Calculated properties

Compound	Space group	Case	Method	Remark	Result
cubic Cr2WTa	No. 225	Fe substitutional on Cr (Fe(Cr)), sublattice concentration 1/16	DFT (r2SCAN)	-	electronic density of states near the Fermi level (within about 0.4 eV) 0.578 states/eV per atom
VPt3	Pm-3m	Mg substituting for Pt, 16.7% Mg	AM05	-	electronic density of states near the Fermi level (within about 0.4 eV) 0.948 states/eV per atom; spin polarization near the Fermi level 71.59 %; total spin moment ms of the cell 4.056 μB; maximum site-projected spin moment 1.766 μB
rhombohedral NiCoMo2Si2	No. 160	Sn substitutional on Si (Sn(Si)) (4-fold site), sublattice concentration 1/8	DFT (LDA)	-	electronic density of states near the Fermi level (within about 0.4 eV) 0.957 states/eV per atom
hexagonal Sn5AlMn6Zr	No. 187	Sb substitutional on Sn (Sb(Sn)) (site 2 of 4), with 20% antimony	AM05	doubtful: the average over energy may be far from the value at the Fermi level itself, and can even change the other way	electronic density of states near the Fermi level (within about 0.4 eV) 0.607 states/eV per atom; spin polarization near the Fermi level 1.40 %
SrMoF6	R-3	O substituting for F, 16.7% O	DFT (LDA)	-	electronic density of states near the Fermi level (within about 0.4 eV) 0.133 states/eV per atom; spin polarization near the Fermi level 30.43 %; total spin moment ms of the cell 1 μB; maximum site-projected spin moment 0.834 μB
trigonal Nb2Ta3C2N3	No. 156	Hf substitutional on Ta (Hf(Ta)) (site 1 of 3), sublattice concentration 1/12	hybrid DFT (HSE06)	-	electronic density of states near the Fermi level (within about 0.4 eV) 0.358 states/eV per atom
rhombohedral ordered Sn0.5Ge0.5	No. 166	-	AM05	-	electronic density of states near the Fermi level (within about 0.4 eV) 0.112 states/eV per atom
tetragonal Cu4CaSi3	No. 123	-	DFT (PBEsol)	-	electronic density of states near the Fermi level (within about 0.4 eV) 0.367 states/eV per atom
MoVS3Se	Pmm2	neutral Mo-on-V antisite (next to 2 S and 4 Se), 24-atom cell	DFT (LDA)	-	electronic density of states near the Fermi level (within about 0.4 eV) 0.494 states/eV per atom
B1 ScS	-	-	hybrid DFT (HSE06)	-	electronic density of states near the Fermi level (within about 0.4 eV) 0.457 states/eV per atom
trigonal NiPt4La	No. 162	neutral La vacancy (V(La)) (next to 18 Pt), 36 atoms/cell	DFT (PBEsol)	-	electronic density of states near the Fermi level (within about 0.4 eV) 0.793 states/eV per atom
orthorhombic Al6TaTi5	No. 65	-	r²SCAN+SOC	-	electronic density of states near the Fermi level (within about 0.4 eV) 0.708 states/eV per atom
tetragonal InZnBa2	No. 139	-	hybrid DFT (HSE06)	-	electronic density of states near the Fermi level (within about 0.4 eV) 0.680 states/eV per atom
AlB2-type NbB2	P6/mmm	Re substituting for Nb, 1 in 8	hybrid DFT (HSE06)	-	electronic density of states near the Fermi level (within about 0.4 eV) 0.290 states/eV per atom
NiSiP2	P-4m2	neutral P vacancy, 32-atom cell	DFT (r2SCAN)	-	electronic density of states near the Fermi level (within about 0.4 eV) 0.411 states/eV per atom
tetragonal ZnSc2La	No. 123	Zr substitutional on Sc (Zr(Sc)), sublattice concentration 1/16	hybrid DFT (HSE06)	-	electronic density of states near the Fermi level (within about 0.4 eV) 0.833 states/eV per atom
cubic MoTi3	No. 225	-	r²SCAN+SOC	doubtful	electronic density of states near the Fermi level (within about 0.4 eV) 1.296 states/eV per atom; maximum site-projected spin moment 1.063 μB; maximum on-site orbital magnetic moment (absolute value) 0.014 μB
D024 TiPd3	P63/mmc	Mg substituting for Ti (site 2 of 2), 1 in 12	HSEsol	-	electronic density of states near the Fermi level (within about 0.4 eV) 0.129 states/eV per atom
tetragonal SnScY	No. 129	neutral Sn on the Sc site (Sn(Sc)), 24 atoms/cell	DFT (r2SCAN)	-	electronic density of states near the Fermi level (within about 0.4 eV) 0.845 states/eV per atom
orthorhombic Os3O6BrCl5	No. 42	-	MS-PBEl	doubtful: the average over energy may be far from the value at the Fermi level itself, and can even change the other way	electronic density of states near the Fermi level (within about 0.4 eV) 0.637 states/eV per atom
La2Au4Ga3Sb	P-4m2	As substituting for Sb, 1 in 4	HSE12	-	electronic density of states near the Fermi level (within about 0.4 eV) 0.377 states/eV per atom
Ca2LaCu4Ga2	C2/m	-	TM	-	electronic density of states near the Fermi level (within about 0.4 eV) 0.587 states/eV per atom
orthorhombic Sn8CuY4	No. 25	-	r²SCAN+D3(BJ)	doubtful	electronic density of states near the Fermi level (within about 0.4 eV) 0.344 states/eV per atom
WIr2In	P4/mmm	Al substituting for In, 1 in 8	DFT (r2SCAN)	-	electronic density of states near the Fermi level (within about 0.4 eV) 0.440 states/eV per atom